First-principles data

With r2SCAN+rVV10, we obtain for H2S adsorbate on hydroxylated monoclinic HfO2(-111) with surface densities of 2.3 nm⁻² terminal OH, 2.3 nm⁻² bridging OH and 2.3 nm⁻² H2O (coverage 0.76 per nm², intact) (remark: at best metastable, as a reacted form is lower in r2SCAN+rVV10) a shortest S-Hf bond length between adsorbate and surface of 2.88 Å, a S-H(ads)···O hydrogen bond length (shortest, H···O) of 2.18 Å and a largest Δr(S–H) upon adsorption of 0.007 Å.